DFT results

- MoO2Cl2* → MoO2Cl* + Cl* on Mo(110) precovered with 7.1 NH/nm², 1.12 nm² surface supercell: harmonic transition-state theory on RPBE//rev-vdW-DF2 (remark: the layer has a lower arrangement that the search missed; the layer rearranges into a higher form than its reference, and a lower one may exist; the search may have missed a lower arrangement of the layer; may be too fast, as any rise to the separated fragments isn't counted) log10 of the reactive sticking probability at 300 °C, assuming no blocking by the layer 0.0